Computed values

## earliest intermediate in the Br$_2$ oxidation, in water, of the In-N linkage of the InN cluster model InCl$_2$(H$_2$O)-NH$_2$, 3 further explicit waters, etchant at 1 mol/L, multistep oxidation; at this point: with the bond whole and no new group other than water on the metal
B3LYP-D4/C-PCM results
distance between the central In and the leaving N: 2.262 Å